Calculated properties

N on O's site with added H near the interface of amorphous HfO2 on amorphous In2O3, 0.6 Å into the amorphous In2O3 from interface 1 | HSE06 (remark: one site in one model; the passivant doesn't stay bonded at the defect; its depth differs with its charge; this method missed its lab check) | isotropic N-14 hyperfine coupling of the atom with the most spin (charge state +5): 16.7 MHz
N on O's site with added F near the interface of amorphous SiO2 on amorphous InGaZnO4 (model 2), 1.5 Å into the amorphous InGaZnO4 from interface 1 | HSE06 (remark: one site in one model; the defect moves or rebonds away from this site; its depth differs with its charge; this method missed its lab check) | isotropic N-14 hyperfine coupling of the atom with the most spin (charge state +3): 45.3 MHz
N on O's site near the interface of amorphous HfO2 on amorphous SiO2, 0.7 Å into the amorphous HfO2 from interface 1, at a site bonded to 1 Hf + 1 Si | HSE06 (remark: one site in one model; this method missed its lab check) | isotropic N-14 hyperfine coupling of the atom with the most spin (charge state +2): 37.1 MHz
Ga vacancy plus 2 H near the interface of Al2O3 on GaN(0001), 3.4 Å from the Al2O3/Ga-face GaN(0001) interface (interface 1), on the GaN side | HSE06 (remark: one site in one model; this method missed its lab check) | isotropic N-14 hyperfine coupling of the atom with the most spin (charge state +4): 14.7 MHz